Computed values

Task: estimate the PBEsol + Landauer transport result for the fcc Ir(111) / Rh2Si-terminated MnP-type RhSi(101) junction (listed from the bottom up, matched at 12:3 surface cells, strained by up to 1.8%, close-packed rows parallel) (remark: the same calculation in r2SCAN missed its lab check on sharp joins of pure metals; an idealized interface; may not be converged; sensitive to the cell, as the crystal has few channels).
Answer: specific resistance 5.71 fΩ m², average reflection probability R for electrons incident from the lower Ir side 93.8 %, R̄ for electrons incident from the upper RhSi 40.6 % and G/A (Landauer) 0.1177 ×10¹⁵ S/m²